With ωB97M-V/C-PCM//B3LYP-D4, we obtain for the aqueous oxidation of the Si-H bond of SiF3-H by peracetic acid with HF (3 further explicit waters, etchant at 1 mol/L, its parts already together, multistep oxidation) (remark: this method missed its lab check) a ΔG(separated reactants → product complex) at 25 °C of -465.4 kJ mol⁻¹.
Calculations on ScN in Fm-3m, no. 225 ([111] tensile deformation with full transverse and shear relaxation) with RPBE (remark: the same calculation in r2SCAN missed its lab check; in r2SCAN an instability sets in before the peak) yield an ideal tensile strength (first maximum of the true stress) of 78.5 GPa.
Calculations on random substitution of aluminum by tantalum in NiAl in Pm-3m, no. 221 (11.8 per 100 lattice sites, i.e. 24% of the Al sublattice, ferromagnetic initialization) with PBEsol yield a density of 8.18 g/cc and a volumetric strain with respect to the ideal crystal with an equal number of sites (error bar of at least 0.5 percentage points) of 6.0 %.
Calculations on C trapped at a vacancy of Si in ZrSi2 in Cmcm (the lowest of the inequivalent Si sites) with RPBE on rescaled r2SCAN geometries (remark: not checked against measurements) yield a log₁₀ cv for 50% C trapping at 100 °C (cv in vacancies per host atom) of -21.1, a log₁₀ cv for 50% C trapping at 400 °C (cv in vacancies per host atom) of -12.2 and a log₁₀ cv for 50% C trapping at 800 °C (cv in vacancies per host atom) of -8.0.
With DD-PBE0 on HSE06 geometries, we obtain for an Al atom occupying a Ga lattice site adjacent to a Zn atom occupying a Ga lattice site in α-GaN (charge 0, spin 1/2, about C1 symmetry, nucleus: Ga with 4 N at 1.93 to 1.96 Å, 1.95 Å from the atom with the most spin, the 3rd highest in isotropic coupling's size of 3 such) (remark: the isotropic part lacks core polarization) a Fermi contact term for ⁶⁹Ga of -80.7 MHz and a dipolar hyperfine coupling T(⁶⁹Ga) (A∥ = A_iso + 2T) of 1.64 MHz.
With r2SCAN+rVV10, we obtain for the reaction Ga(CH3)2* → GaCH3* + CH3* (decomposition of an adsorbed fragment; the group's CH3 moves to a surface In atom that is three or more bonds from its site, and its Ga atom bonds to a surface N atom that is two bonds from its site) at two bonded surface atoms (In-H and N-Ga(CH3)2) on otherwise clean InN(10-10) (1.61 nm² cell) (remark: this method missed its lab check on barriers) a forward reaction barrier, Ea,fwd of 0.39 eV and a reverse activation barrier Ea(rev) of 0.44 eV.
With RPBE on rescaled rev-vdW-DF2 geometries, we obtain for TiN(100) with one Ti at 4.2 Å depth replaced by P (remark: the same calculation in rev-vdW-DF2 missed its lab check on pure metals) a reaction energy of P-for-Ti substitution by PH3 gas, with 3/2 H2(g) and solid Ti as by-products of 5.84 eV.
With PBEsol, we obtain for the band of the Sn-O stretch of OH bonded to Sn (one mode per cell) at the reacting site after the step O-SnMe3* + H2O → O-SnMe2(OH)* + CH4 (earlier: SnMe4 binds at O-H and loses Me as CH4) on amorphous InGaZnO4 surface model (OH coverage = 6.9 nm⁻²) (1.2 nm² surface cell) (remark: one small patch, and a learned potential made the glass; another conformer than in r2SCAN+rVV10; the product may have lower forms) an average interatomic distance in the bonds that stretch of 1.983 angstrom.